orthorhombic LuLaS3 (Cmcm) by r²SCAN shifted to the HSE06 gap → theoretical blueshift of the absorption onset from the bandgap 1.13 eV, direct absorption onset at α = 10 μm⁻¹ 3.60 eV, α at 589 nm (direct transitions only) 0.027 per μm, η_max of an ideal 0.5 μm thick solar cell (direct transitions only) 6.0 %